{"compound": "amorphous Si3N4 with 4.3 F and 4.3 NH per nm²", "system": "etch step (*N)SiF3 + CF4(g) → *N(CF3) + SiF4(g) (CF4 breaking the last Si-N back bond; once the site has reacted with 2 HF), at the Si that starts bonded to F at 1.57, F at 1.58, F at 1.58 and N at 1.67 Å, whose 1.67 Å bond breaks, 1.16 nm² cell", "method": "r²SCAN+rVV10", "remark": "its edge-sharing tetrahedra may be unusually reactive; one patch of a glass that a learned potential made; one site of one small amorphous model; the surface is metastable, as it has a lower form", "new N-C bond length in the product [angstrom]": 1.39}